Within r²SCAN, Ga3Sn5 in P4/mmm is found to have a 400–700 nm absorption cross section per volume of a sphere in water in the small-particle limit of 4.4 μm²/μm³ and a 700–1350 nm absorption cross section per volume of a sphere in water in the small-particle limit of 0.85 μm²/μm³.
Rb2NiMnSe4 in Fddd was studied in r2SCAN+rVV10, where its net spin moment equals 0.00 μB/atom.